DFT results

Within DFT (LDA), Nb2MoReS8 (Pmm2) (-1.6% uniaxial strain along [100]) is found to have a near-Fermi-level density of states (DOS, window half-width ≈ 0.4 eV) of 0.250 states/eV per atom.
Within SCAN, TiNb3O8 (Immm) (at 16 GPa) is found to have a near-Fermi-level density of states (DOS, window half-width ≈ 0.4 eV) of 0.317 states/eV per atom.
Within r2SCAN+rVV10, Sn4Si4C5Ge3 (Pm) (-2.25% (100) biaxial strain, out-of-plane dimension fixed) is found to have a near-Fermi-level density of states (DOS, window half-width ≈ 0.4 eV) of 0.127 states/eV per atom.
Within DFT-PBE, SnSi5C4Ge2 (P3m1) (-2.4% [1-100] uniaxial strain) is found to have a near-Fermi-level density of states (DOS, window half-width ≈ 0.4 eV) of 0.189 states/eV per atom and a uniaxial stress σ (positive in tension) of -2.908 GPa.